When a (010) slab of ordered PbS0.25Se0.25Te0.5 [Cm] (4.4 Å film) is calculated with DFT-HSE06, the conduction band minimum below the vacuum level is 3.21 eV.
We ran DFT-PBEsol on a (0001) slab of MgNi3 intermetallic [P63/mmc] (8.2 Å film) (remark: doubtful) and found that its magnetization M is 0.34 μ_B/atom.
We ran DFT (LDA) on Ta3ReSe8 [Imm2] and found that its DOS within ~0.4 eV of E_F is 0.394 states/eV per atom.
When cesium indium bromide (Cs3InBr4) [I4/mmm] is calculated with DFT-r2SCAN, the CBM effective mass is 0.69 m0.
When Ge2O8TaY [I-4m2] is calculated with DFT-r2SCAN, the modulus of rigidity (Hill average) is 88.87 GPa, the VRH Young's modulus is 233.1 GPa, the second-order elastic constant C11 is 370.1 GPa and the second-order elastic constant C12 is 71.18 GPa.
When a tantalum atom occupying a titanium lattice site in TiPt7 intermetallic [C2/m] (1 in 4) is calculated with optB88-vdW, the DOS within ~0.4 eV of E_F is 0.837 states/eV per atom.
We ran PET-OMat-S (machine-learned potential) on a (110) slab of cesium sodium titanium chloride (Cs2NaTiCl6) [Fm-3m] (7.3 Å film) and found that its surface energy γ is 0.17 J/m2.
When a tin atom occupying an indium lattice site (site 2 of 4) in AsIn7Sb6 [I-4m2] (1 in 14) is calculated with DFT-r2SCAN, the a-axis lattice constant is 4.612 Å, the unit-cell parameter c is 45.53 Å, the average bond length at the dopant site (4 nearest neighbors) is 2.877 Å and the change in average atomic volume is 1.066 %.
We ran DFT-HSE06 on BaBiCa2Na3Sb2 [Amm2] and found that its average volume per atom is 31.5 Å3/atom.
We ran DFT-r2SCAN on a magnesium atom occupying a silver lattice site (site 1 of 2) in Pt5Ag3 intermetallic [C2/m] (1 in 9) and found that its a-axis lattice constant is 12.25 Å, its lattice constant b is 2.779 Å, its unit-cell parameter c is 9.398 Å, its average bond length at the dopant site (12 nearest neighbors) is 2.818 Å and its change in average atomic volume is -0.305 %.
When a (100) slab of GeHgSe [Pmn21] (9.7 Å film) is calculated with PET-OMat-S (machine-learned potential), the surface energy γ is 0.20 J/m2.
When barium platinum gallium germanide (Ba2Pt6GaGe) [R-3m] is calculated with r2SCAN+D3(BJ)-ATM, the DOS within ~0.4 eV of E_F is 0.366 states/eV per atom.
When a neutral arsenic-on-aluminum antisite (site 3 of 6) in Al6As6GaP [R3m] (42-atom cell) is calculated with DFT-HSE06 (remark: doubtful), the calculated largest E_g near the Fermi energy is 0.704 eV.
We ran DFT-r2SCAN on MgRhPdZn intermetallic [F-43m] and found that its formation enthalpy is -0.60 eV/atom.
When a (100) slab of ordered Rb0.5Li0.5Br [Immm] (6.4 Å film) is calculated with DFT-HSE06, the surface energy γ is 0.23 J/m2.
When Y4RhNi [C2/c] is calculated with DFT-HSE06, the DOS within ~0.4 eV of E_F is 0.818 states/eV per atom.
We ran DFT-PBEsol on Mg3Zn8Ga intermetallic [Cm] and found that its a-axis lattice constant is 8.897 Å, its lattice constant b is 5.137 Å and its unit-cell parameter c is 8.875 Å.
When the (100) surface of ZrCoSi [P4/nmm] (16.7 Å film) is calculated with DFT-PBEsol, the DOS within ~0.2 eV of E_F is 0.761 states/eV per atom.
When ordered WSe1.5Te0.5 [Pm] is calculated with r2SCAN+D3(BJ), the a-axis lattice constant is 6.072 Å, the lattice constant b is 3.330 Å, the unit-cell parameter c is 6.724 Å, the calculated density is 8.942 g/cc, the mean NN distance is 2.572 Å and the interaxial angle β in the conventional cell is 90.10 degrees.
We ran HSE06+D3 on a sheet of HfSe2 [R-3m] (1 layer) and found that its conduction band minimum below the vacuum level is 4.80 eV.
When a (100) slab of strontium indium phosphide (SrInP) [Pnma] (14.8 Å film) is calculated with DFT-PBEsol, the WF is 4.00 eV.
We ran DFT-PBEsol on a film with its surfaces parallel to the (001) planes of ScPdIn2 intermetallic (about 11 Å thick (on the ordered crystal's own axes), with Mg for the outermost In) and found that its mean NN distance is 2.734 Å, its distance between the outermost atomic planes is 10.23 Å and its nearest-neighbour distance from a substitution site to the rest of the slab is 2.656 Å.
When the (0001) surface of Mg3YSc3 [P63/m] (7.8 Å film) is calculated with DFT (LDA) (remark: doubtful: it includes the strain energy of another functional's geometry), the surface energy γ is 1.11 J/m2.
We ran SevenNet-l3i5 (machine-learned potential) on the (10-11) surface of FeCo2Ni2 [R-3m] (6.4 Å film) and found that its surface energy γ is 2.37 J/m2.